First-principles data

amorphous SiO₂ slab bearing 4.1 OH per square nanometer of surface, band of the antisymmetric Si-C stretch of CH3 bonded to Si (mixed with the rock of CH3 bonded to Si; skeletal bend at Si bonded to two C, N and O; one mode per cell) at the reacting site before the step O-H* + O-SiMe2(NMe2)* → (O)2SiMe2* + HNMe2 (earlier: SiMe2(NMe2)2 binds at O-H and loses NMe2 as HNMe2), 1.5 nm² supercell
functional: r²SCAN+rVV10
remark: not checked against measurements; one small patch, and a learned potential made the glass
absolute IR intensity A per cell (E-field perpendicular to the surface): 0.0 km/mol

otherwise H-passivated Si(001)-(2×1) surface, band of the rock of NH2 bonded to Ge (one mode per cell) at the reacting site after the step NH3(g) → NH2* + H* (at the two atoms of one dimer (bare Ge and bare Ge)), 2.4 nm² supercell
functional: r²SCAN+rVV10
remark: not checked against measurements; this method's intensities are noisy on Si and Ge, and weak ones by twofold or more; the product may have lower forms
absolute IR intensity A per cell (E-field perpendicular to the surface): 0.0 km/mol

β-Si3N4(0001) with 6.0 NH2 and 6.0 NH per nm², band of the rock of NH2 bonded to two Si (one mode per cell) at the reacting site after the step N-H* + MoF6 → N-MoF5* + HF, 1.5 nm² cell
functional: GGA-PBEsol
remark: not checked against measurements; the product may have lower forms; less sure, as it couples to atoms that were held
absolute IR intensity A per cell (E-field perpendicular to the surface): 0.7 km/mol